Computed values

At the DD-PBE0 on HSE06 geometries level, an oxygen divacancy in HfZrO4 (#7) (polar orthorhombic phase, Hf and Zr in alternate (001) planes, charge -1, spin 1/2, on the O site with 2 Hf and 2 Zr at a mean 2.19 Å and the O site with 2 Hf and 2 Zr at a mean 2.19 Å, about C1 symmetry, nucleus: Zr with 5 O at 2.12 to 2.28 Å, with the most spin) (remark: hardly checked against measurements for such a metal; this charge is never the stable one; the orbital term is left out, and may be large; the isotropic part lacks core polarization) shows an axial hyperfine parameter b of ⁹¹Zr (defined by A∥ = a + 2b) of 10.3 MHz.
At the r2SCAN-D4//ωB97X-D3(BJ) level, the gas-phase dissociative ionization e⁻ + Ru(chd)(CO)3 → Ru(chd)(CO)2⁺ + CO + 2 e⁻ (chd: 1,3-cyclohexadiene) (remark: not checked against measurements) shows a thermodynamic threshold energy at 0 K of 8.84 eV.
According to optB88-vdW on rev-vdW-DF2 geometries, an ordered monolayer of the phosphonic acid C4H11O3P (R-PO(OH)2 → RPO3H* + H*, R = butyl, H* on a surface anion) on adsorbate-free monoclinic HfO2(001) surface (3.79 molecules per nm², 1 per cell) (remark: not checked against measurements; includes a rearrangement of the surface) has an energy of reaction per attached molecule starting from the unfunctionalised substrate and the gas (negative if downhill) of -3.89 eV.
At the r2SCAN level, a complex of a Zn substitutional and a C substitutional in diamond cubic Si (charge -2, C3v symmetry, local vibrational mode: the only one, 2-fold degenerate) shows a ¹²C→¹³C isotope shift of the harmonic frequency for the defect's C atom of -21.6 cm-1.
According to r2SCAN-D4//PBE0-D3(BJ), the gas-phase reaction WCl2(NH2)4 → WCl2(NH2)3 + NH2 (remark: not checked against measurements) has a ΔH_diss(298 K) of the bond of 201.2 kJ mol⁻¹.
According to r2SCAN on r2SCAN+rVV10 geometries, reacted AlMe2Cl (split into CH3AlCl (on Co and Si) and CH3 (on Si)) on clean Si-Co-Si trilayer-terminated CoSi2(111) (coverage 0.91 per nm²) (remark: other products may be lower) has a work function after adsorption of 4.76 eV.
According to r2SCAN ΔSCF on r2SCAN+rVV10 geometries, a Cl atom (in Cl3OW; bonded to W) of reacted WOCl4 (split into Cl3OW (on O and Ru) and Cl (on Ru)) on O-precovered Ru(0001) (0.25 ML, hcp sites, 2×2) (coverage 0.99 per nm²) (remark: its lab check passed, but had no case like this; other products may be lower) has an EB(Cl 2p3/2) (EF = 0, calibrated to one experimental line) of 197.83 eV.
According to HSE06 (partly with r2SCAN force constants) + T-matrix and Boltzmann transport, F incorporated on the C sublattice in 4H-SiC (#186) (4H polytype, hexagonal (h) C site, charge +3, no free-carrier scattering, 1e20 defects/cm³, averaged over directions) (remark: the same calculation in r2SCAN missed its lab check on dopants that give free carriers; rough, as a distortion around the defect is nearly unstable) has a lattice thermal conductivity κL at 300 K in the mass-only approximation for defect scattering of 456 W/(m K).
According to r2SCAN+rVV10, tricarbonyl(1,3-cyclohexadiene)ruthenium adsorbed on amorphous SiO2 with 4.1 Si-CH3 per nm² (coverage 0.69 per nm², intact) (remark: not checked against measurements; one small patch, and a learned potential made the glass) has an energy of adsorption, negative when adsorption is favorable of -0.60 eV.
At the transition-state theory on rev-vdW-DF2//r2SCAN+rVV10 level, the reaction Ta(NMe2)5 → Ta(NMe2)4* + NMe2* (Ta(NMe2)5 = pentakis(dimethylamido)tantalum) at a full inhibitor layer of acetic acid (bound by AcOH → C2H3O2* + ½ H2; 6.7 per nm²), less one molecule per cell, on clean Cu(111) (1.48 nm² cell, gas at 10 Pa) (remark: not checked against measurements; a surface atom is drawn up, over an unknown barrier; no saddle was found; the inhibitors move aside, over an unknown barrier; the product can fall back, so it assumes a further step that takes 1 s; the products lie above the transition state; with estimated vibrations) shows a log10 of the net turnover frequency in s⁻¹ at 150 °C, neglecting competing reactions of -40.2, a log10 of the net turnover frequency in s⁻¹ at 250 °C, neglecting competing reactions of -35.4 and a log10 of the net turnover frequency in s⁻¹ at 350 °C, neglecting competing reactions of -32.1.
At the LAK ΔSCF on r2SCAN geometries level, a Ga atom (neighbours O at 1.83, 1.86, 1.87, 2.04 and 2.06 Å; nearest metal Ga at 2.82 Å) in InGaZnO4 in the amorphous state (defect-free, quenched sample 3) (remark: not checked against measurements; a learned potential made the glass) shows a ΔBE(Ga 2p) relative to the Ga mean in the defect-free film of -0.23 eV.
According to HSE06, Hg incorporated on the Ga sublattice in monoclinic Ga2O3 (in its lowest form at each charge) (remark: not checked against measurements) has a (0/+1) defect level above the top of the valence band of 1.12 eV, a dε(+1/0)/dP, referenced to the VBM of 11 meV/GPa and a shift per unit pressure of the (+1/0) trap depth measured from the conduction band edge, EC − ET of 35 meV/GPa.
At the r2SCAN+rVV10 level, tetragonal (P42/nmc) ZrO2 with Gd on 6.25% of the cation sites, Ga on 6.25% of the cation sites and compensating vacancies on 3.12% of the O sites (stress-free, one quasi-random Zr28Gd2Ga2O62 cell) shows an O effective coordination number of 3.3 and a mean bond distance of O to its bonded neighbours of 2.142 Å.
According to rev-vdW-DF2//PBE0-D3(BJ), the gas-phase reaction cyclo[C(CH3)CH2CH2CHCHCH] → cyclo[C(CH3)CH2CHCHCHCH] + H has a ΔrH(298 K) of 301.1 kJ mol⁻¹.
At the a collision-limit estimate on CCSD(T)//PBE0-D3(BJ) level, the gas-phase reaction HfCl3(NHiPr) → HfCl3 + NHiPr (remark: not checked against measurements) shows a common logarithm of an upper bound on the high-pressure-limit rate constant in s⁻¹ at 200 °C of -28.5, a common logarithm of an upper bound on the high-pressure-limit rate constant in s⁻¹ at 300 °C of -20.0 and a common logarithm of an upper bound on the high-pressure-limit rate constant in s⁻¹ at 400 °C of -14.1.
According to ωB97M-V/C-PCM//B3LYP-D4, the aqueous cleavage of the B-N bond of B(NH2)(OH)-NHB(NH2)2 (a cluster model of boron nitride) by HF with H3O⁺ (3 further explicit waters, etchant at 1 mol/L, its parts already together, associative path) (remark: this method missed its lab check; the change with temperature is unreliable; probably overstates the barrier, as another protonated group would leave first; rough, as its top isn't a saddle) has a log10 of the reaction rate per bond in 1/s from the Eyring equation at 80 °C with the preassociated etchant complex at 1 M of 1.7.
At the transition-state theory on HSE06-D3(BJ)//r2SCAN+rVV10 level, the reaction C6H6O3P* + H* → PhPO3H2 at a full inhibitor layer of phenylphosphonic acid (bound by PhPO3H2 + OH* → PC6H6O3* + H2O; 3.6 per nm²) on a-Al2O3 (7.2 OH/nm²) (1.11 nm² cell) (remark: r2SCAN+rVV10 missed its lab check on layers' densities and losses; one patch of a glass that a learned potential made; the saddle may be that of another motion; the slab has a lower form; with estimated vibrations) shows a 250 °C rate constant in the forward direction, as log10(k/s⁻¹) of -2.3.
According to r2SCAN-D4//ωB97X-D3(BJ), gaseous PbOCl2 (name: dichlorooxolead) (remark: not checked against measurements) has an IE_v of 10.19 eV, an adiabatic ionization energy of 9.86 eV, an EA_vert of 2.50 eV and an adiabatic electron affinity (EA_a) of 3.98 eV.
At the ωB97M-V//ωB97X-D3(BJ) level, gaseous SbEt (name: ethylantimony) (remark: not checked against measurements) shows an IE_v of 7.84 eV, an adiabatic ionization energy of 7.76 eV, an EA_vert of 1.00 eV, an adiabatic electron affinity (EA_a) of 1.06 eV and a vertical electron detachment energy of the anion of 1.04 eV.
At the r2SCAN+rVV10 level, HfCl4 adsorbed on a full inhibitor layer of butylphosphonic acid (bound by BuPO3H2 + OH* → PC4H10O3* + H2O; 4.5 per nm²), less one molecule per cell, on hydroxylated m-ZrO2(-111) surface (4.5 bridging OH/nm²) (1.33 nm² cell) (remark: a better pose may have been missed; the reference layer relaxed to a lower form) shows a shortest Hf–H distance between the molecule and an inhibitor (Hf in the molecule, H in the inhibitor) of 2.70 Å, a z-position of the precursor Hf relative to the top heavy atom of the undisturbed layer of -1.3 Å and a net QTAIM (Bader) charge of the adsorbed species of 0.02 e.
At the harmonic transition-state theory on RPBE//rev-vdW-DF2 level, the reaction CH3CH* → CH2CH* + H* on Ir(211) shows a log₁₀ of the forward rate constant kf (s⁻¹) at 200 °C of 9.0, a log₁₀ of the forward rate constant kf (s⁻¹) at 300 °C of 9.6, a log₁₀ of the forward rate constant kf (s⁻¹) at 400 °C of 10.0 and a log10 of the site-normalized backward rate constant in s⁻¹ at unit coverages, 300 °C of 5.8.
At the PBEsol level, O at the Σ11 symmetric tilt grain boundary of bcc Mo with boundary plane (332) and tilt axis [1-10] (one solute atom per 0.93 nm²) (remark: only its sign in r2SCAN was checked against measurements) shows a free-surface minus interface segregation energy per solute atom (Rice-Wang, negative = embrittling), with the solute at its as-cleaved surface site of -1.04 eV.
At the r2SCAN+rVV10//rev-vdW-DF2 level, the reaction H2* + F* → HF* + H* on Mo/N-terminated β-Mo2N(001) (remark: not checked against measurements) shows a ΔEr (each adsorbed species calculated separately) of 1.22 eV.
According to transition-state theory on r2SCAN+rVV10, the reaction O-H* + Hf(OtBu)4 → O-Hf(OtBu)3* + tBuOH (Hf(OtBu)4 = tetrakis(tert-butoxo)hafnium) on Cu2O(100) model of the Cu native oxide, with 5.6 bridging OH sites per nm² (1.43 nm² cell, gas at 10 Pa) (remark: not checked against measurements) has an Arrhenius-form activation energy for release of the gaseous product from the surface at 250 °C of 0.69 eV, a log10 of the pre-exponential of the product desorption step in s⁻¹ at 250 °C of 18.8 and a decadic logarithm of the rate constant for release of the gaseous product from the surface in s⁻¹ at 250 °C of 12.2.
According to r2SCAN+rVV10, the reaction BH2* + H* → BH* + H2(g) (elimination from an adsorbed fragment; the group's H leaves with the other site's H) at the two atoms of one dimer (Ge-BH2 and Ge-H) on 2×1-reconstructed Si(001), otherwise H-terminated (2.36 nm² cell) (remark: other bonds change too; the surface rearranged as it relaxed) has a zero-point correction to the activation barrier, from the start of the path of -0.10 eV.
At the rev-vdW-DF2 level, NbI2 surface species on a NbSi2(10-12) slab with silicon termination (remark: the surface itself rearranges) shows a smallest bond length between Nb of the adsorbate and Si of the surface of 2.50 Å, a nearest-neighbor distance from adsorbate Nb to surface Nb of 2.82 Å, a smallest bond length between I of the adsorbate and Nb of the surface of 2.96 Å and a maximum Nb–I bond distance in the adsorbate of 2.86 Å.
At the a collision-limit estimate on ωB97M-V//PBE0-D3(BJ) level, the gas-phase reaction [InMe2(OAc)]2 → 2 InMe2(OAc) (remark: not checked against measurements) shows a common logarithm of an upper bound on the high-pressure-limit rate constant in s⁻¹ at 200 °C of 10.3 and a common logarithm of an upper bound on the high-pressure-limit rate constant in s⁻¹ at 300 °C of 12.0.
According to RPBE, diffusion of Ti-site Mn via Ti vacancies in C54 TiSi2 (path: the lowest for long-range travel along one line) (remark: a rival form or path lies close; not checked against measurements) has a migration volume (positive if pressure raises the barrier) of 10.0 Å³, a strain derivative of the migration barrier for biaxial strain in the (001) plane (tensile positive) of -139 meV/% and a strain derivative of the migration barrier for uniaxial stress along [100] (tensile strain positive) of -66 meV/%.
According to ωB97M-V/C-PCM//B3LYP-D4, NH2O⁻-mediated Si–O bond scission in the SiO2 model cluster Si(OH)F2-OSiH3 in water (3 further explicit waters, etchant at 1 mol/L, an alternative to the lowest path found, associative path) (remark: this method missed its lab check) has a Gibbs energy of activation at 25 °C taken as the largest increase from the reactants or any preceding minimum of 91.7 kJ mol⁻¹.
According to rev-vdW-DF2, an ordered monolayer of the amine C8H19N (R-NH2 → RNH2*, R = octyl) on bare TiN(100) (3.74 molecules per nm², 1 per cell) (remark: not checked against measurements) has an energy of reaction per attached molecule starting from the unfunctionalised substrate and the gas (negative if downhill) of -1.42 eV, a reaction energy per unit area relative to the uncoated surface and gas-phase molecules (negative = favorable) of -5.3 eV/nm² and a bare-substrate work function of 3.20 eV.
According to r2SCAN, Cd incorporated on the In sublattice in c-In2O3 (on the 24d site with 6 O neighbours at a mean 2.19 Å) (remark: this charge state isn't settled) has a shortest Cd–O bond length, q = +1 of 2.16 Å, a Cd off-site displacement, q = +1 of 0.01 Å, a shortest Cd–O bond length, q = -1 of 2.22 Å and a Cd off-site displacement, q = -1 of 0.01 Å.
At the transition-state theory on optB88-vdW//r2SCAN+rVV10 level, the reaction Hf(MeCp)2Me(OMe) → C14H19HfO* + H* (by C-H scission; Hf(MeCp)2Me(OMe) = methoxo(methyl)bis(methylcyclopentadienyl)hafnium) at a full inhibitor layer of butanal (bound by butanal → C4H7O* + ½ H2; 4.0 per nm²), less one molecule per cell, on bare W(110) (1.48 nm² cell, gas at 10 Pa) (remark: not checked against measurements; assumes that the H is carried off; with estimated vibrations) shows a log10 of the net turnover frequency in s⁻¹ at 150 °C, neglecting competing reactions of -3.0, a log10 of the net turnover frequency in s⁻¹ at 250 °C, neglecting competing reactions of -3.1 and a log10 of the net turnover frequency in s⁻¹ at 350 °C, neglecting competing reactions of -3.3.